Simulation summary

formula & space group & method & magnetic moment [μ_B/atom] \\
\hline
LiGe & I4$_1$/a & PBE & 0.00 \\
OsCrBa$_2$O$_6$ & P6$_3$mc & r2SCAN+U & 0.00 \\
calcium zinc oxysulfide & R3m & r2SCANh & 0.00 \\
Ca2CdAsP & Cmc21 & r2SCAN & 0.00 \\